As measured, InSe (R3m) has a smallest direct gap of 1.35 eV (rhombohedral). rhombohedral InSe was studied in evGW0@r2SCAN, where its calculated minimum direct energy gap equals 1.379 eV.